{"compound": "C14H26MnO20S2", "space_group": "P-1", "method": "r2SCAN+U+rVV10", "electrons per atom (filled shells, O 2p)": 4.8, "band centre from the valence band top (filled shells, O 2p) [eV]": -4.65, "electrons per atom (filled shells, S 3p)": 1.5, "band centre from the valence band top (filled shells, S 3p) [eV]": -7.60}
{"compound": "Ba2MgIn3Al4", "space_group": "P-4m2", "method": "r2SCAN", "electrons per atom (filled shells, Ba 5p)": 6.0, "band centre from the Fermi level (filled shells, Ba 5p) [eV]": -13.84, "electrons per atom (filled shells, In 5s)": 1.1, "band centre from the Fermi level (filled shells, In 5s) [eV]": -6.14, "electrons per atom (filled shells, In 5p)": 2.5, "band centre from the Fermi level (filled shells, In 5p) [eV]": -2.80}
{"compound": "Ba5Sb3H", "space_group": "I4/mcm", "method": "r2SCAN+rVV10", "electrons per atom (filled shells, Ba 5p)": 6.0, "band centre from the valence band top (filled shells, Ba 5p) [eV]": -13.58, "electrons per atom (filled shells, Sb 5s)": 1.8, "band centre from the valence band top (filled shells, Sb 5s) [eV]": -7.84, "electrons per atom (filled shells, Sb 5p)": 4.9, "band centre from the valence band top (filled shells, Sb 5p) [eV]": -1.05}
{"compound": "BaNdCo2O5", "space_group": "P4/mmm", "method": "r2SCAN+U", "electrons per atom (filled shells, O 2p)": 5.1, "band centre from the Fermi level (filled shells, O 2p) [eV]": -2.75}
{"compound": "BaAgCmSe3", "space_group": "Cmcm", "method": "r2SCAN+rVV10", "electrons per atom (filled shells, Ag 4d)": 9.8, "band centre from the valence band top (filled shells, Ag 4d) [eV]": -3.92, "electrons per atom (filled shells, Ba 5p)": 6.0, "band centre from the valence band top (filled shells, Ba 5p) [eV]": -12.82, "electrons per atom (filled shells, Cm 6d)": 2.0, "electrons per atom (filled shells, Cm 5f)": 7.2}
{"compound": "Cd2PaVO6", "space_group": "R3", "method": "r2SCAN", "electrons per atom (filled shells, Cd 4d)": 9.9, "band centre from the valence band top (filled shells, Cd 4d) [eV]": -8.93, "electrons per atom (filled shells, Pa 6d)": 1.7, "band centre from the valence band top (filled shells, Pa 6d) [eV]": -5.59, "electrons per atom (filled shells, Pa 5f)": 1.6, "band centre from the valence band top (filled shells, Pa 5f) [eV]": -4.01}
{"compound": "C26H24Cl2CoN8O10S2", "space_group": "P-1", "method": "r2SCAN+rVV10", "electrons per atom (filled shells, N 2p)": 3.4, "band centre from the valence band top (filled shells, N 2p) [eV]": -4.77, "electrons per atom (filled shells, H 1s)": 0.6, "band centre from the valence band top (filled shells, H 1s) [eV]": -6.07, "electrons per atom (filled shells, S 3p)": 3.7, "band centre from the valence band top (filled shells, S 3p) [eV]": -4.53}
{"compound": "La2Mg16In", "space_group": "R3m", "method": "r2SCAN", "electrons per atom (filled shells, In 5p)": 3.6, "band centre from the Fermi level (filled shells, In 5p) [eV]": -2.24}
{"compound": "Cs2SnO2", "space_group": "P212121", "method": "r2SCAN+rVV10", "electrons per atom (filled shells, Cs 5p)": 5.9, "band centre from the valence band top (filled shells, Cs 5p) [eV]": -8.68, "electrons per atom (filled shells, Sn 5s)": 1.3, "band centre from the valence band top (filled shells, Sn 5s) [eV]": -4.88, "electrons per atom (filled shells, Sn 5p)": 1.5, "band centre from the valence band top (filled shells, Sn 5p) [eV]": -2.42}
{"compound": "Li2CdPb", "space_group": "F-43m", "method": "r2SCAN", "electrons per atom (filled shells, Cd 4d)": 10, "band centre from the Fermi level (filled shells, Cd 4d) [eV]": -9.85, "electrons per atom (filled shells, Pb 6s)": 1.7, "band centre from the Fermi level (filled shells, Pb 6s) [eV]": -9.40, "electrons per atom (filled shells, Pb 6p)": 4.1, "band centre from the Fermi level (filled shells, Pb 6p) [eV]": -2.86}
{"compound": "V5WRu4", "space_group": "P4/mmm", "method": "r2SCAN", "electrons per atom (filled shells, V 3d)": 3.8, "band centre from the Fermi level (filled shells, V 3d) [eV]": -2.61, "electrons per atom (filled shells, W 5d)": 5.1, "band centre from the Fermi level (filled shells, W 5d) [eV]": -2.77, "electrons per atom (filled shells, Ru 4d)": 7.3, "band centre from the Fermi level (filled shells, Ru 4d) [eV]": -3.52}
{"compound": "Sc3Zn4Ga2", "space_group": "C2/m", "method": "r2SCAN", "electrons per atom (filled shells, Sc 3d)": 2.1, "band centre from the Fermi level (filled shells, Sc 3d) [eV]": -1.76, "electrons per atom (filled shells, Zn 3d)": 9.9, "band centre from the Fermi level (filled shells, Zn 3d) [eV]": -7.50, "electrons per atom (filled shells, Ga 4s)": 1.4, "band centre from the Fermi level (filled shells, Ga 4s) [eV]": -6.85}
{"compound": "Mg4Ag2Zn", "space_group": "R-3m", "method": "r2SCAN", "electrons per atom (filled shells, Ag 4d)": 9.9, "band centre from the Fermi level (filled shells, Ag 4d) [eV]": -5.56, "electrons per atom (filled shells, Zn 3d)": 10, "band centre from the Fermi level (filled shells, Zn 3d) [eV]": -7.70}
{"compound": "Ba4AuGa", "space_group": "C2/c", "method": "r2SCAN", "electrons per atom (filled shells, Ba 5p)": 6.0, "band centre from the Fermi level (filled shells, Ba 5p) [eV]": -14.45, "electrons per atom (filled shells, Au 5d)": 9.8, "band centre from the Fermi level (filled shells, Au 5d) [eV]": -4.64, "electrons per atom (filled shells, Ga 4s)": 1.7, "band centre from the Fermi level (filled shells, Ga 4s) [eV]": -5.43}
{"compound": "Ag2Au8Sn", "space_group": "C2/m", "method": "r2SCAN", "electrons per atom (filled shells, Ag 4d)": 9.9, "band centre from the Fermi level (filled shells, Ag 4d) [eV]": -4.56, "electrons per atom (filled shells, Au 5d)": 9.8, "band centre from the Fermi level (filled shells, Au 5d) [eV]": -4.45, "electrons per atom (filled shells, Sn 5s)": 1.7, "band centre from the Fermi level (filled shells, Sn 5s) [eV]": -7.37}
{"compound": "Co4Ir5", "space_group": "Immm", "method": "r2SCAN", "electrons per atom (filled shells, Co 3d)": 7.7, "band centre from the Fermi level (filled shells, Co 3d) [eV]": -2.64, "electrons per atom (filled shells, Ir 5d)": 7.9, "band centre from the Fermi level (filled shells, Ir 5d) [eV]": -3.78}